Calculated properties

free-standing (-111) slab of monoclinic (P21/c) HfO2 with 6 cation layers, no surface passivation, Ca incorporated on Hf sites of the uppermost cation layer, 1 per 44 Å² cell along with 1 oxygen vacancy; PBEsol on r2SCAN+rVV10 geometries (remark: not checked against measurements); solution energy (taking up rock-salt CaO and giving off monoclinic HfO2): -0.628 eV per Ca; doping-induced change in the vacuum level difference (dopant-side surface minus opposite surface): -0.88 eV
a free-standing (100) film of 7 cation layers cut from rock salt (Fm-3m) MgO, 3×3 cell, bare, doped with 1 Ca for Mg per 79 Å² cell, dopants in the second cation layer; PBEsol on r2SCAN+rVV10 geometries (remark: not checked against measurements); solution energy (taking up rock-salt CaO and giving off rock-salt MgO): 0.963 eV per Ca; doping-induced change in the vacuum level difference (dopant-side surface minus opposite surface): 0.03 eV